Calculated properties

According to r2SCAN meta-GGA, Ti₅Mn₄Rh (P4/mmm, #123) has a largest spin moment within a sphere of 2.27 μB.

At the r2SCAN+U level, Ca₂Fe₉O₁₃ (C2/m, #12) shows a largest spin moment within a sphere of 3.95 μB.

According to r2SCAN meta-GGA, HfMnAs₂ (P-6m2, #187) has a largest spin moment within a sphere of 3.86 μB and a best other order less best altermagnet of -28 meV per magnetic atom.

According to r2SCAN+U, kaliochalcite (KCu₂H₃S₂O₁₀) has a largest spin moment within a sphere of 0.75 μB, a mean spin splitting in the top 1 eV of filled states of 0.040 eV, a mean spin splitting in the bottom 1 eV of empty states of 0.009 eV and a best other order less best altermagnet of 0.1 meV per magnetic atom.